Computed values

- TaNbInC (space group P$\bar{6}$m2, hexagonal): DFT (PBEsol) elastic constant C$_{33}$ 299.0 GPa, elastic constant C$_{44}$ 116.5 GPa, Poisson's ratio (Voigt–Reuss–Hill average) 0.246, aggregate compressional wave velocity V$_P$ 5.492 km s⁻¹, S-wave velocity of the polycrystalline material 3.186 km s⁻¹, elastic Debye temperature θ$_D$ 423.1 K
- Y5Sc4In4 (space group I4/m): DFT (PBEsol) elastic constant C$_{33}$ 93.47 GPa, elastic constant C$_{44}$ 49.61 GPa, Poisson's ratio (Voigt–Reuss–Hill average) 0.336
- Pd$_6$Ge$_2$Sb (space group P$\bar{6}$2m, hexagonal): DFT (PBEsol) elastic constant C$_{33}$ 163.9 GPa, elastic constant C$_{44}$ 67.62 GPa, Poisson's ratio (Voigt–Reuss–Hill average) 0.372, aggregate compressional wave velocity V$_P$ 4.591 km s⁻¹, S-wave velocity of the polycrystalline material 2.073 km s⁻¹, elastic Debye temperature θ$_D$ 279.4 K
- Nb$_4$VRu (space group P4/mmm, tetragonal): DFT (PBEsol) elastic constant C$_{33}$ 319.3 GPa, elastic constant C$_{44}$ 41.88 GPa, Poisson's ratio (Voigt–Reuss–Hill average) 0.383, aggregate compressional wave velocity V$_P$ 5.572 km s⁻¹, S-wave velocity of the polycrystalline material 2.424 km s⁻¹, elastic Debye temperature θ$_D$ 323.0 K
- PdAuNiSn$_2$ (space group P3m1, trigonal): DFT (PBEsol) elastic constant C$_{33}$ 204.1 GPa, elastic constant C$_{44}$ 20.88 GPa, Poisson's ratio (Voigt–Reuss–Hill average) 0.410, aggregate compressional wave velocity V$_P$ 3.748 km s⁻¹, S-wave velocity of the polycrystalline material 1.461 km s⁻¹, elastic Debye temperature θ$_D$ 188.0 K
- Sc$_3$AuAl$_2$ (space group P4/mmm, tetragonal): DFT (PBEsol) elastic constant C$_{33}$ 113.5 GPa, elastic constant C$_{44}$ 72.35 GPa, Poisson's ratio (Voigt–Reuss–Hill average) 0.301